## HfSiC2 (space group #160), +1.12% shear strain between [11-20] and [1-100]
LDA results
remark: without LO-TO splitting
highest Γ-point phonon frequency: 791 cm⁻¹

## Ga8P7As (space group F-43m), +0.75% biaxial strain in the (111) plane
PBE results
E_strained − E_unstrained: 0.992 meV/atom